Simulation summary

Within LDA, hexagonal ordered GaTe$_{0.5}$Se$_{0.5}$ [P$\bar{6}$m2, hexagonal] (P-6m2 order with 0% unlike pairs) (remark: doubtful: it includes the strain energy of another functional's geometry) is found to have an energy relative to the P-6m2 order with 33% unlike pairs of 0.411 meV/atom.